Calculated properties

- BN [F-43m], partner: Ag(001): r2SCAN meta-GGA r²SCAN adhesion energy per unit area on silver (001) 0.19 J m-2, wetting ratio with the silver (001) surface calculated using the r²SCAN meta-GGA 0.09, γ_int with Ag(001) (r2SCAN) 3.80 J m-2